Calculations on PbSn2S2Se in Cmc21 with MS0 (remark: doubtful: it includes the strain energy of another functional's geometry) yield a formation energy of -0.39 eV/atom.
Calculations on Co2Pt5Ni3 in C2/m with DFT (r2SCAN) (remark: doubtful: it includes the strain energy of another functional's geometry) yield a formation energy of -0.14 eV/atom.
Calculations on Zn₃Cd₃Te₄Se₂ in No. 8 with PBEsol+D3(BJ) (remark: doubtful: it includes the strain energy of another functional's geometry) yield a formation energy of -0.33 eV/atom.
Calculations on Sn₈GaTlZn₆Ba₄ in No. 121 with PET-OMat-S (machine-learned potential) yield a formation energy of -0.40 eV/atom.
Calculations on a 2D sheet of W₃NbS₇Se in No. 8 (layer count 1) with rev-vdW-DF2 yield a formation energy of -0.90 eV/atom.
Calculations on Sn₂GaCr₁₂ in No. 87 with DFT (LDA) (remark: doubtful: it includes the strain energy of another functional's geometry) yield a formation energy of 0.14 eV/atom.
Calculations on GaInAu₃Sb in No. 11 with hybrid DFT (HSE06) (remark: doubtful: it includes the strain energy of another functional's geometry) yield a formation energy of -0.12 eV/atom.
With DFT (LDA), we obtain for ZnAuY₂ in No. 225 (remark: doubtful: it includes the strain energy of another functional's geometry) a formation energy of -0.60 eV/atom.
With PET-OMat-S (machine-learned potential), we obtain for NbTa₃B₄ in No. 221 a formation energy of -0.66 eV/atom.
Calculations on Pb₃O₄ in No. 55 with DFT (PBEsol) yield a formation energy of -1.08 eV/atom. In the lab, Pb3O4 (red lead, P42/mbc) shows a formation enthalpy of -171.7 kcal/mol (298 K).
With rev-vdW-DF2, we obtain for In₄Sb₄SeS₃ in No. 8 a formation energy of -0.34 eV/atom.
With DFT (PBEsol), we obtain for Ti5WZn2 in I4/mmm a formation energy of -0.11 eV/atom.
Calculations on Mo₅W₄Nb in No. 123 with PET-MAD-S 1.6 (machine-learned potential) yield a formation energy of -0.03 eV/atom.
Calculations on WMoNbSSe₅ in No. 8 with PET-OMAD-S (machine-learned potential) (remark: doubtful: it includes the strain energy of another functional's geometry) yield a formation energy of -0.79 eV/atom.
With vdW-DF3-opt2, we obtain for Sn₂Au₃Pd₂ in No. 12 (remark: doubtful: it includes the strain energy of another functional's geometry) a formation energy of -0.25 eV/atom.
With DFT (r2SCAN), we obtain for Mg2PdAu8 in C2/m a formation energy of -0.34 eV/atom.
Calculations on Sc2Ti2Ni7Pd5 in I-42m with MACE-MPA-0 (machine-learned potential) yield a formation energy of -0.53 eV/atom.
With DFT (PBEsol), we obtain for BiRuSc₂ in No. 123 a formation energy of -0.56 eV/atom.
With MACE-MPA-0 (machine-learned potential), we obtain for Ni₃CoMo₂Si₆ in No. 6 a formation energy of -0.23 eV/atom.
Calculations on GaLa₃O in No. 12 with hybrid DFT (HSE06) (remark: doubtful: it includes the strain energy of another functional's geometry) yield a formation energy of -1.41 eV/atom.
Calculations on GaScY in No. 62 with DFT (LDA) (remark: doubtful: it includes the strain energy of another functional's geometry) yield a formation energy of -0.49 eV/atom.
Calculations on Zn₄AuPd₃ in No. 123 with hybrid DFT (HSE06) (remark: doubtful: it includes the strain energy of another functional's geometry) yield a formation energy of -0.60 eV/atom.
With r2SCAN+D3(BJ), we obtain for ScSiSe₃ in No. 148 a formation energy of -1.23 eV/atom.
With DFT (PBEsol), we obtain for Cd₈SeS₃Te₄ in No. 6 a formation energy of -0.45 eV/atom.
Calculations on Ga7BAs4Sb4 in Amm2 with GAM yield a formation energy of -0.10 eV/atom.
Calculations on Ca4BiTe2Br in I4/mmm with r2SCAN+D3(BJ)-ATM+SOC (remark: doubtful: it includes the strain energy of another functional's geometry) yield a formation energy of -1.76 eV/atom.
With DFT (PBEsol), we obtain for RbSbS₂ in No. 2 a formation energy of -0.74 eV/atom.
Calculations on PdNi₇Se₈ in No. 164 with DFT (r2SCAN) yield a formation energy of -0.26 eV/atom.
With rVV10, we obtain for a 2D sheet of Cr₂Ta₂O₁₁ in No. 166 (layer count 1) a formation energy of -2.36 eV/atom.
With r2SCAN+SOC, we obtain for ZrHfC in No. 156 (remark: doubtful: it includes the strain energy of another functional's geometry) a formation energy of -0.75 eV/atom.
Calculations on Zr₅Te₄ in No. 87 with r2SCAN+SOC (remark: doubtful: it includes the strain energy of another functional's geometry) yield a formation energy of -0.96 eV/atom.
Calculations on Mg₄SiGe₃P₂As₆ in No. 1 with DFT (r2SCAN) yield a formation energy of -0.39 eV/atom.